First-principles data

Formula  Symmetry  Case  Functional  Remark  Result
In2Mg6N  No. 225  -  vdW-DF3-opt1  doubtful: it includes the strain energy of another functional's geometry  formation energy -0.32 eV/atom
ZrTaC2  -  (010) film, about 9 Å thick, with W for the outermost Ta  LDA  -  work function 3.87 eV
Al2CuPtRu2  No. 65  (010) facet, 12.6 Å film  BLYP  -  density of states within about 0.2 eV of the Fermi level 0.991 states/eV per atom
Al4Au3MgSr2  No. 115  -  r2SCAN+SOC  -  density of states within about 0.4 eV of the Fermi level 0.466 states/eV per atom
ReSTe  No. 119  substitutional Pt impurity at the Re site, 1 in 8  rev-vdW-DF2  doubtful: it includes the strain energy of another functional's geometry  substitution energy 1.20 eV
Al5GaP4Sb2  No. 8  -  PBEsol  -  lattice constant a 6.927 Å; lattice constant b 4.026 Å; lattice constant c 19.90 Å; density 3.424 g/cm³; mean distance to the nearest neighbour 2.430 Å; mean distance from P to its 4 nearest neighbours 2.413 Å
Ga2SSe2  I41md  -  r2SCAN  -  calculated widest gap near the Fermi level 2.325 eV; calculated gap between filled and empty levels 2.325 eV
Fe2PtAl3  P4/mmm  neutral Al vacancy (14-fold site), 24-atom cell  r2SCAN  doubtful  net spin moment of the cell 16.28 μB